compound	system	method	remark	result
amorphous HfO2 with 6.7×10¹⁴ OH/cm²	reaction C6H15OSi* + H2O → C6H16OSi + OH* at a full inhibitor layer of butyl(dimethylamino)dimethylsilane (bound by SiMe2(nBu)(NMe2) + H* → SiC6H15* + C2H7N; 2.5 per nm²), 1.19 nm² cell, gas at 10 Pa	transition-state theory on ωB97M-V//r2SCAN+rVV10	r2SCAN+rVV10 missed its lab check on layers' densities and losses; crowded by its periodic images; one patch of a glass that a learned potential made; other bonds change too; the loss may only thin the layer	log10 of the net rate per site in s⁻¹, ignoring competing reactions (150 °C) -2.2; log10 of the net rate per site in s⁻¹, ignoring competing reactions (250 °C) -0.2; log10 of the net rate per site in s⁻¹, ignoring competing reactions (350 °C) 1.1; log10 of the net rate per site in s⁻¹, ignoring competing reactions (450 °C) 2.0
bare (111) face of copper	reaction AlH3(NMe3) → AlH3* + NMe3* (AlH3(NMe3) = trihydrido(trimethylamine)aluminium) at a full inhibitor layer of aniline (bound by aniline → C6H6N* + ½ H2; 5.4 per nm²), 1.48 nm² cell, gas at 10 Pa	transition-state theory on optB88-vdW//r2SCAN+rVV10	not checked against measurements; a surface atom is drawn up, over an unknown barrier; an inhibitor lifts off the surface, over an unknown barrier; from a constrained structure, not a true saddle; includes a rearrangement of the surface; other bonds change too; the final products' energy is unknown; with estimated vibrations	log10 of the net rate per site in s⁻¹, ignoring competing reactions (150 °C) -19.8; log10 of the net rate per site in s⁻¹, ignoring competing reactions (250 °C) -16.0; log10 of the net rate per site in s⁻¹, ignoring competing reactions (350 °C) -13.4
Si(100)-(2×1) with H-Si-Si-H surface dimers (one H per dimer atom)	reaction MoOCl4 → MoOCl3* + Cl* (opening one of the surface's Si-Si bonds), 1.18 nm² cell, gas at 10 Pa	transition-state theory on HSE06-D3(BJ)//r2SCAN+rVV10	r2SCAN+rVV10 missed its lab check on sticking probabilities; a higher saddle may lie on the way; a spin crossing wasn't calculated; an electron probably moves on adsorption; an unconfirmed saddle; from a constrained structure, not a true saddle; its electronic state is in doubt; the path was followed in a higher electronic state	log10 of the net rate per site in s⁻¹, ignoring competing reactions (150 °C) 1.4; log10 of the net rate per site in s⁻¹, ignoring competing reactions (250 °C) 1.2; log10 of the net rate per site in s⁻¹, ignoring competing reactions (350 °C) 1.1; log10 of the net rate per site in s⁻¹, ignoring competing reactions (450 °C) 1.0
w-CoO(0001) with a bridging OH density of 5.7 × 10¹⁴ cm⁻² (Co native oxide model)	reaction [C4H9S]* + MoCl5 → Cl* + [C4H9S]MoCl4 at a full inhibitor layer of butanethiol (bound by BuSH + OH* → C4H9S* + H2O; 5.7 per nm²), 1.40 nm² cell, gas at 10 Pa	transition-state theory on optB88-vdW//r2SCAN+rVV10	not checked against measurements; from a constrained structure, not a true saddle; in the adsorbed product the ligand only bridges to the surface; its electronic state is in doubt; other bonds change too; the separated products may be too high; the top may be a constrained point on the way into the layer; this method nearly closes the oxide's gap; with estimated vibrations	log10 of the net rate per site in s⁻¹, ignoring competing reactions (250 °C) -17.5; log10 of the net rate per site in s⁻¹, ignoring competing reactions (400 °C) -13.8; log10 of the net rate per site in s⁻¹, ignoring competing reactions (550 °C) -11.3
bare W(110)	reaction Mo(cht)(CO)3 → C10H7MoO3* + H* (by C-H scission; Mo(cht)(CO)3 = tricarbonyl(cycloheptatriene)molybdenum) at a full inhibitor layer of butanal (bound by butanal → C4H7O* + ½ H2; 4.0 per nm²), 1.48 nm² cell, gas at 10 Pa	transition-state theory on r2SCAN+rVV10	not checked against measurements; a product has no bond to the surface, and might desorb; with estimated vibrations	log10 of the net rate per site in s⁻¹, ignoring competing reactions (150 °C) -27.9; log10 of the net rate per site in s⁻¹, ignoring competing reactions (250 °C) -23.5; log10 of the net rate per site in s⁻¹, ignoring competing reactions (350 °C) -20.4
bare TiN(100)	reaction [C4H9S]* + MoO2Br2 → Br* + [C4H9S]MoO2Br at a full inhibitor layer of butanethiol (bound by BuSH → C4H9S* + ½ H2; 5.6 per nm²), 1.78 nm² cell, gas at 10 Pa	transition-state theory on rev-vdW-DF2//r2SCAN+rVV10	not checked against measurements; from a constrained structure, not a true saddle; other bonds change too; the reference layer relaxed to a lower form; the top may be a constrained point on the way into the layer; with estimated vibrations	log10 of the net rate per site in s⁻¹, ignoring competing reactions (250 °C) -19.0; log10 of the net rate per site in s⁻¹, ignoring competing reactions (400 °C) -15.2; log10 of the net rate per site in s⁻¹, ignoring competing reactions (550 °C) -12.7
methylated amorphous SiO2 (a model of SiOCH), with 2.8 Si-CH3 and 1.4 OH per nm²	reaction O-H* + Ir(acac)3 → O-Ir(acac)2* + Hacac (Ir(acac)3 = tris(acetylacetonato)iridium) at a full inhibitor layer of (dimethylamino)trimethylsilane (bound by SiMe3(NMe2) + H* → SiC3H9* + C2H7N; 0.7 per nm²), 1.45 nm² cell, gas at 10 Pa	transition-state theory on ωB97M-V//r2SCAN+rVV10	not checked against measurements; crowded by its periodic images; one patch of a glass that a learned potential made; the slab may have a lower form; with estimated vibrations	log10 of the net rate per site in s⁻¹, ignoring competing reactions (250 °C) -19.5; log10 of the net rate per site in s⁻¹, ignoring competing reactions (350 °C) -16.2
MoO2Br2-reacted amorphous MoO3 (4.1 OH/nm², molybdenum native-oxide model), i.e. after O-H* + MoO2Br2 → O-MoO2Br* + HBr	reaction MoO2Br* + H2 → MoHO2* + HBr, 1.46 nm² cell, gas at 10 Pa	transition-state theory on rev-vdW-DF2//r2SCAN+rVV10	not checked against measurements; one patch of a glass that a learned potential made; the precursor's own reaction is doubtful	log10 of the net rate per site in s⁻¹, ignoring competing reactions (150 °C) -12.4; log10 of the net rate per site in s⁻¹, ignoring competing reactions (250 °C) -9.6; log10 of the net rate per site in s⁻¹, ignoring competing reactions (350 °C) -7.6; log10 of the net rate per site in s⁻¹, ignoring competing reactions (450 °C) -6.3